Computed values

## amorphous SiO2 with 4.1 OH per nm², carrying the product of O-H* + Mo(cht)(CO)3 → O-Mo(CO)3(cht·H)*, reaction Mo(CO)3(cht·H)* + H2 → Mo(CO)2(cht·H)(H2)* + CO, 1.45 nm² supercell, gas pressure 10 Pa
transition-state theory on ωB97M-V//r2SCAN+rVV10 results
remark: not checked against measurements; from a constrained structure, not a true saddle; one patch of a glass that a learned potential made; the slab has a lower form; with estimated vibrations
log10 of the net rate per site in s⁻¹ at 150 °C, ignoring competing reactions: -7.9
log10 of the net rate per site in s⁻¹ at 250 °C, ignoring competing reactions: -6.0
log10 of the net rate per site in s⁻¹ at 350 °C, ignoring competing reactions: -4.7
log10 of the net rate per site in s⁻¹ at 450 °C, ignoring competing reactions: -3.8

## non-crystalline Si3N4 with 4.3 surface NH2 and 4.3 surface NH per square nanometer, reaction [C5H7O2]* + Mo(PhEt)2 → [C5H7O2]Mo(PhEt)* + PhEt (Mo(PhEt)2 = bis(ethylbenzene)molybdenum) at a full inhibitor layer of acetylacetone (enol) (bound by Hacac + NH2* → C5H7O2* + NH3; 3.4 per nm²), 1.16 nm² supercell, gas pressure 10 Pa
transition-state theory on optB88-vdW//r2SCAN+rVV10 results
remark: not checked against measurements; from a constrained structure, not a true saddle; its edge-sharing tetrahedra may be unusually reactive; its electronic state is in doubt; one patch of a glass that a learned potential made; the products lie above the transition state; the slab has a lower form; with estimated vibrations
log10 of the net rate per site in s⁻¹ at 150 °C, ignoring competing reactions: -12.3
log10 of the net rate per site in s⁻¹ at 250 °C, ignoring competing reactions: -10.5
log10 of the net rate per site in s⁻¹ at 350 °C, ignoring competing reactions: -9.3

## bare Ru(0001), reaction [C5H9O2]* + HfCl4 → Cl* + [C5H9O2]HfCl3* at a full inhibitor layer of pivalic acid (bound by tBuCOOH → C5H9O2* + ½ H2; 3.8 per nm²), 1.57 nm² cell, gas at 10 Pa
transition-state theory on r2SCAN+rVV10 results
remark: not checked against measurements; a product has no bond to the surface, and might desorb; from a constrained structure, not a true saddle; the top may be a constrained point on the way into the layer; with estimated vibrations
log10 of the net rate per site in s⁻¹ at 150 °C, ignoring competing reactions: -6.6
log10 of the net rate per site in s⁻¹ at 250 °C, ignoring competing reactions: -5.4
log10 of the net rate per site in s⁻¹ at 350 °C, ignoring competing reactions: -4.5

## W (110), bare, reaction [C5H14NSi]* + Hf(OiPr)4 → OiPr* + [C5H14NSi]Hf(OiPr)3* (Hf(OiPr)4 = tetraisopropoxohafnium) at a full inhibitor layer of (dimethylamino)trimethylsilane (bound by SiMe3(NMe2) → SiC5H14N* + ½ H2; 2.0 per nm²), 1.48 nm² supercell, gas pressure 10 Pa
transition-state theory on rev-vdW-DF2//r2SCAN+rVV10 results
remark: not checked against measurements; the product can fall back, so it assumes a further step that takes 1 s; with estimated vibrations
log10 of the net rate per site in s⁻¹ at 150 °C, ignoring competing reactions: -26.6
log10 of the net rate per site in s⁻¹ at 250 °C, ignoring competing reactions: -22.9
log10 of the net rate per site in s⁻¹ at 350 °C, ignoring competing reactions: -21.9

## amorphous Al2O3 with 7.2 OH per nm², reaction O-H* + MoCl5 → O-MoCl4* + HCl at a full inhibitor layer of 1-octanethiol (bound by OctSH + OH* → C8H17S* + H2O; 4.5 per nm²), 1.11 nm² cell, gas at 10 Pa
transition-state theory on r2SCAN+rVV10 results
remark: not checked against measurements; a higher saddle may lie on the way; from a constrained structure, not a true saddle; one patch of a glass that a learned potential made; the separated products may be too high; the slab has a lower form; with estimated vibrations
log10 of the net rate per site in s⁻¹ at 250 °C, ignoring competing reactions: -23.1
log10 of the net rate per site in s⁻¹ at 400 °C, ignoring competing reactions: -18.5
log10 of the net rate per site in s⁻¹ at 550 °C, ignoring competing reactions: -15.5

## amorphous HfO2 with 6.7 OH per 100 Å² of surface, reaction O-H* + HfCp(NMe2)3 → O-Hf(C5H5)(NMe2)2* + HNMe2 (HfCp(NMe2)3 = (cyclopentadienyl)tris(dimethylamido)hafnium) at a full inhibitor layer of isopropanol (bound by iPrOH + OH* → C3H7O* + H2O; 5.0 per nm²), 1.19 nm² supercell, gas pressure 10 Pa
transition-state theory on r2SCAN+rVV10 results
remark: not checked against measurements; a surface atom is drawn up, over an unknown barrier; from a constrained structure, not a true saddle; one patch of a glass that a learned potential made; the final products' energy is unknown; with estimated vibrations
log10 of the net rate per site in s⁻¹ at 150 °C, ignoring competing reactions: -75.5
log10 of the net rate per site in s⁻¹ at 250 °C, ignoring competing reactions: -62.5
log10 of the net rate per site in s⁻¹ at 350 °C, ignoring competing reactions: -53.6